First-principles data

Calculations on triclinic B7Ir4KN7NaPbPt2Te12 (P1) with r2SCAN+rVV10 yield a formation energy from the elements of -0.8 eV per atom.